DFT results

- Cd5MgS5Se (space group P31m), (10-10) surface, 18.6 Å film: r2SCAN+D3(BJ)-ATM CBM depth below vacuum 4.2 eV